First-principles data

Formula; Symmetry; Theory; Bulk modulus K [GPa]
ordered Sr0.75Ca0.25NiC; I-42m; PET-OMat-S (machine-learned potential); 86
Pt4Pd6LiCu; I4/mmm; DFT-PBEsol; 196
MgIrCu2; P4/mmm; PET-OMat-S (machine-learned potential); 140
LuIn3O4F4; P1; DFT-PBEsol; 121
MgCd2Be2Te5; I-4m2; DFT-PBEsol; 46
HfW2VC4; P4/mmm; DFT-PBEsol; 335
ordered CdSiAs0.5Sb1.5; C2; DFT-PBEsol; 55
ScSbSe; P4/nmm; SevenNet-0 (machine-learned potential); 58
ordered ZnSe0.2S0.6Te0.2; Cm; Stillinger-Weber (force field); 86
ZrMoIr6; P4/mmm; DFT-PBEsol; 330
Cu2NiSiO4; P2/m; PET-OMat-S (machine-learned potential); 169
LuOsSi3; I4mm; MACE-MPA-0 (machine-learned potential); 129
Zr4AgGa; I422; PET-OMat-S (machine-learned potential); 97
HfNb2TaC4; Pmm2; PET-OMat-S (machine-learned potential); 276
Nb4C2SnS; P-6m2; PET-OMat-S (machine-learned potential); 165
CdYSn2; P4/mmm; hybrid DFT (HSE06); 62